DFT results

Calculations on a Ga atom (bonded to 4 O; 3.48 Å from the defect) at an O vacancy holding one H (charge -1; as H on metal; the missing O was bonded to 1 In, 2 Ga and 1 Zn; nearest metals Ga at 1.9 Å, Ga at 2.2 Å, In at 2.3 Å, Ga at 2.9 Å and Zn at 3.0 Å) in InGaZnO₄ in a low-density amorphous state at 4.75 g/cm³ with DFT-r2SCAN (remark: not checked against measurements; a learned potential made the glass; metals trap two of the electrons, and in HSE06 such forms are almost never as stable as charge +1; without the cell's charged background, about 0.2 eV higher per unit of positive charge; with the core hole its sign may differ) yield an initial-state contribution to the Ga 1s binding energy shift from the average over Ga atoms in the defect-free film of -0.19 eV and a Ga 1s BE shift (initial state only, same atom, defective minus pristine) of -0.09 eV.